{"formula": "trigonal Se", "sg": "P3121", "case": "+0.75% uniaxial strain along [1-100]", "xc": "MACE-MPA-0+D3(BJ) (machine-learned potential)", "energy relative to the unstrained cell [meV/atom]": 0.063, "uniaxial stress, positive in tension [GPa]": 0.095}
{"formula": "Au2AsPO8", "sg": "C2", "case": "+1.2% uniaxial strain along [010]", "xc": "PET-OMat-S (machine-learned potential)", "remark": "doubtful: it relaxed to a cell whose proportions differ from the given one's by over 8%", "energy relative to the unstrained cell [meV/atom]": 0.040, "uniaxial stress, positive in tension [GPa]": 0.077}
{"formula": "Al3CuP2Se2", "sg": "P-4m2, No. 115", "case": "+1% biaxial strain parallel to (001)", "xc": "PET-OMat-S+D3(BJ) (machine-learned potential)", "energy relative to the unstrained cell [meV/atom]": 1.355, "mean in-plane stress, positive in tension [GPa]": 1.032}
{"formula": "MgS6Sr5", "sg": "C2/m, No. 12", "case": "uniaxial strain ε = +1.2% along [010]", "xc": "PET-OMat-S (machine-learned potential)", "energy relative to the unstrained cell [meV/atom]": 0.846, "uniaxial stress, positive in tension [GPa]": 0.858}
{"formula": "CsF6RbTe", "sg": "P3, No. 143", "case": "-0.5% biaxial strain parallel to (0001)", "xc": "r2SCAN+SOC", "energy relative to the unstrained cell [meV/atom]": 0.125, "mean in-plane stress, positive in tension [GPa]": -0.214}
{"formula": "B3P2Sb", "sg": "P3m1, No. 156", "case": "-0.5% biaxial strain parallel to (0001)", "xc": "DFT-PBEsol", "energy relative to the unstrained cell [meV/atom]": 0.789, "mean in-plane stress, positive in tension [GPa]": -1.836}
{"formula": "O4PbSr3", "sg": "Amm2, No. 38", "case": "(100) in-plane biaxial strain of +4.5%, no out-of-plane cell relaxation", "xc": "DFT-PBEsol", "energy relative to the unstrained cell [meV/atom]": 35.74, "mean in-plane stress, positive in tension [GPa]": 6.360}
{"formula": "Al2In2NP3", "sg": "Amm2, No. 38", "case": "(001) in-plane biaxial strain of -4.5%, no out-of-plane cell relaxation", "xc": "DFT-PBEsol", "energy relative to the unstrained cell [meV/atom]": 53.88, "mean in-plane stress, positive in tension [GPa]": -10.65}
{"formula": "Pb2S3Tl2", "sg": "C2/m, No. 12", "case": "+1% biaxial strain parallel to (001)", "xc": "vdW-DF-cx", "energy relative to the unstrained cell [meV/atom]": 1.074, "mean in-plane stress, positive in tension [GPa]": 0.619}
{"formula": "Pb5S2Se2Te", "sg": "R3m, No. 160", "case": "uniaxial strain ε = +2% along [0001]", "xc": "r2SCAN+rVV10", "energy relative to the unstrained cell [meV/atom]": 1.726, "uniaxial stress, positive in tension [GPa]": 0.984}
{"formula": "GeNaSb", "sg": "P63mc, No. 186", "case": "+2% biaxial strain parallel to (0001)", "xc": "vdW-DF3-opt2", "energy relative to the unstrained cell [meV/atom]": 4.551, "mean in-plane stress, positive in tension [GPa]": 1.305}
{"formula": "gallium(III) arsenide", "sg": "P42/mnm, No. 136", "case": "+1.2% biaxial strain parallel to (001)", "xc": "DFT-r2SCAN", "energy relative to the unstrained cell [meV/atom]": 2.829, "mean in-plane stress, positive in tension [GPa]": 1.555}
{"formula": "Al6AsP5", "sg": "C222, No. 21", "case": "[010] axis strained by +2.4%, remaining dimensions unchanged", "xc": "DFT-r2SCAN", "energy relative to the unstrained cell [meV/atom]": 4.975, "uniaxial stress, positive in tension [GPa]": 3.176}
{"formula": "Be2Sn2PAs3", "sg": "C2", "case": "+3% biaxial strain in the (001) plane, other dimensions held", "xc": "PET-OMAD-S (machine-learned potential)", "energy relative to the unstrained cell [meV/atom]": 17.50, "mean in-plane stress, positive in tension [GPa]": 4.129}
{"formula": "calcium dioxide", "sg": "Cmcm, No. 63", "case": "-3% biaxial strain parallel to (001)", "xc": "AM05", "energy relative to the unstrained cell [meV/atom]": 13.66, "mean in-plane stress, positive in tension [GPa]": -5.433}
{"formula": "zinc-blende aluminium phosphide", "sg": "F-43m, No. 216", "case": "(111) in-plane biaxial strain of -2.4%, no out-of-plane cell relaxation", "xc": "DFT-r2SCAN", "energy relative to the unstrained cell [meV/atom]": 17.63, "mean in-plane stress, positive in tension [GPa]": -6.004}